Simulation summary

When the reaction RuCp2* → Ru(cyclo[CCHCHCHCH])(Cp)* + H* on Ru(10-15) precovered with 11.8 H per nm² (1.69 nm² cell) is calculated with harmonic transition-state theory on RPBE//rev-vdW-DF2 (remark: may be too fast, as any rise to the separated fragments isn't counted), the log10 of the reactive sticking coefficient at 300 °C, neglecting site blocking by the layer is -13.6.